Simulation summary

D03 Fe3Ga, Sc replacing Ga (Sc_{Ga}), 12.5% Sc doping | GGA-PBEsol | density of states within about 0.4 eV of the Fermi energy 0.959 states/eV per atom | degree of spin polarisation around EF -26.59 % | total magnetization of the cell 47.18 μ_B | maximum spin magnetic moment on a single atom 2.408 μ_B
Fe3CoNi in R3m, (11-20) surface, 3.7 Å film | GGA-PBEsol (remark: not the ground state) | mean nearest-neighbour distance 2.336 angstrom | vertical distance between the film's topmost and bottommost nuclei 2.461 angstrom | smallest interatomic separation 2.196 angstrom
monoclinic Au3Sb2 in P21/c, Ag replacing Au (Ag_{Au}) (6-fold site), 1 out of 18 | rev-vdW-DF2 (remark: doubtful: it includes the strain energy of another functional's geometry) | substitutional energy 0.6 eV
orthorhombic Cd4OS3 in Pmn21 | r²SCAN | formation enthalpy -0.9 eV/atom
monoclinic W4S7Te in Pm, Br replacing S (Br_{S}) (site 6 of 7), 1 out of 28 | optB88-vdW (remark: doubtful: it includes the strain energy of another functional's geometry) | substitutional energy 2.1 eV
tetragonal Ag3CuAl3 in I4mm, Li replacing Ag (Li_{Ag}) (next to 4 Ag, 5 Al and 4 Cu), 1 out of 15 | r²SCAN+rVV10 | density of states within about 0.4 eV of the Fermi energy 0.251 states/eV per atom
monoclinic Hf3WAl8 in Cm | optB88-vdW | density of states within about 0.4 eV of the Fermi energy 0.476 states/eV per atom
orthorhombic LaFeCoAsN in Cmc21 | MACE-MPA-0 (machine-learned potential) | average volume per atom 14 Å3/atom
Zr2Ni3Sn2 in R3m | r²SCAN | calculated energy gap 0.0 eV
orthorhombic ScAl3N4 in Amm2, C replacing N (C_{N}) (next to 4 Al), 1 out of 32 | GGA-PBEsol | calculated width of the largest electronic gap close to EF 2.075 eV | calculated occupied-unoccupied gap 0.295 eV
wurtzite BeO in P63mc | PBEsol+D3(BJ) | calculated energy gap 7.5 eV; vs expt.: band gap 10.59 eV (wurtzite)
(10-10)-oriented hexagonal Mg2RhAl3 surface in P63/mmc, 13.6 Å thick film | PET-OMat-S (machine-learned potential) | surface formation energy 0.9 J m-2
(10-11)-oriented hexagonal Zr2N2Se surface in P63/mmc, 9.2 Å thick film | HISS | calculated minimum direct band gap 2.181 eV
orthorhombic MoRh2 in Cmcm, neutral vacancy on the Mo sublattice (V_{Mo}), in the rhodium-rich limit, using a cell of 36 atoms | r²SCAN | E_form 2.7 eV
Hf2CrSi2 in P4/mbm, Ti substituting for Cr, 1 in 6 | N12 | density of states within about 0.4 eV of the Fermi energy 0.553 states/eV per atom
triclinic Ag2InGaSeTe3 in P1 | MS0 | CBM effective mass 0.05 m₀
monoclinic Cs2KAu3C6 in C2/m | GGA-PBEsol (remark: doubtful: it relaxed to a cell whose proportions differ from the given one's by over 8%) | average volume per atom 27 Å3/atom
monoclinic BaIrCu in C2/m, La replacing Ba (La_{Ba}), 1 out of 12 | GGA-PBEsol | substitutional energy -0.7 eV
ZrO2 in Pca21, In substituting for Zr, 1 in 8 | HSE (remark: doubtful: the result may owe much to the strain of another method's geometry) | calculated width of the largest electronic gap close to EF 4.760 eV | calculated occupied-unoccupied gap 0.295 eV | maximum spin magnetic moment on a single atom 0.416 μ_B; vs expt.: undoped ZrO2 (phase not stated): band gap 5.6 eV
tetragonal CaSc2Pt3 in P4/mmm, Ni replacing Pt (Ni_{Pt}) (14-fold site), 1 out of 12 | WC | density of states within about 0.4 eV of the Fermi energy 0.521 states/eV per atom
(0001)-oriented rhombohedral V4Mo surface in R-3m, 4.3 Å thick film | GGA-PBEsol | surface formation energy 3.1 J m-2
trigonal InSiTe3 in P-31m, P replacing Te (P_{Te}), 1 out of 18 | r²SCAN+D3(BJ)-ATM | calculated width of the largest electronic gap close to EF 0.657 eV | calculated occupied-unoccupied gap 0.000 eV
orthorhombic Y3Sn7 in Cmmm, neutral vacancy on the Sn sublattice (V_{Sn}) (site 3 of 4), in the yttrium-rich limit, using a cell of 30 atoms | GGA-PBEsol | E_form 0.2 eV
monoclinic Rb2Li4Ac2BiSb3 in Cm | GGA-PBEsol (remark: doubtful) | CBM effective mass 0.60 m₀